Simulation summary

AlH2(Me-amd) fragment at the Al/Ru-terminated RuAl (110) surface, Me-amd: N,N'-dimethylacetamidinate by rev-vdW-DF2 → length of the C–C bond in the adsorbed state 1.50 Å, Al–H bond distance in the adsorbate 1.97 Å